First-principles data

1. Cd2HgS3 (Imm2, No. 44), (001) plane strained biaxially by -2.25%, remaining dimensions unchanged: GGA-PBE frequency of the lowest Γ-point optical mode (negative values denote imaginary frequencies) 22.77 cm^-1
2. BN (F-43m), +2.4% uniaxial strain along [110], other dimensions held: MACE-MPA-0+D3(BJ) (machine-learned potential) frequency of the lowest Γ-point optical mode (negative values denote imaginary frequencies) 934.8 cm^-1
3. Al2PAs (P-4m2, No. 115): GGA-PBE frequency of the lowest Γ-point optical mode (negative values denote imaginary frequencies) 120.7 cm^-1, mean high-frequency relative permittivity 8.833
4. MgH2O2, nanosheet: PET-OMat-S (machine-learned potential) frequency of the lowest Γ-point optical mode (negative values denote imaginary frequencies) 262.6 cm^-1
5. sodium bismuth titanate (P4mm, No. 99): SevenNet-l3i5+D3(BJ) (machine-learned potential) frequency of the lowest Γ-point optical mode (negative values denote imaginary frequencies) 74.45 cm^-1
6. Co3Cu3Sb2 (P4mm, No. 99): PET-OMat-S (machine-learned potential) frequency of the lowest Γ-point optical mode (negative values denote imaginary frequencies) 85.89 cm^-1
7. NbW (Cmmm, No. 65): GGA-PBE frequency of the lowest Γ-point optical mode (negative values denote imaginary frequencies) 164.4 cm^-1
8. MnFe3 (R-3m, No. 166): PET-OMat-S (machine-learned potential) frequency of the lowest Γ-point optical mode (negative values denote imaginary frequencies) 152.6 cm^-1
9. tetragonal barium titanate, (100) plane strained biaxially by +2.4%, remaining dimensions unchanged: GGA-PBEsol frequency of the lowest Γ-point optical mode (negative values denote imaginary frequencies) -222.2 cm^-1
10. WSTe (R3m, No. 160), [0001]–[1-100] shear strain: +1.5%: PBE+D3(BJ) frequency of the lowest Γ-point optical mode (negative values denote imaginary frequencies) 152.0 cm^-1
11. LaInTe3 (P3m1): r2SCAN+D3(BJ) frequency of the lowest Γ-point optical mode (negative values denote imaginary frequencies) 24.37 cm^-1
12. SnSiO4 (Cmmm, No. 65), under biaxial strain of -1.6% in the (100) plane: DFT-LDA frequency of the lowest Γ-point optical mode (negative values denote imaginary frequencies) 123.7 cm^-1, mean high-frequency relative permittivity 3.954